Calculated properties

Task: estimate the r2SCAN+D3(BJ) result for CsHO in Cmc21 (-1.5% biaxial strain in the (001) plane) (remark: without LO-TO splitting).
Answer: top zone-centre optical mode 3595 1/cm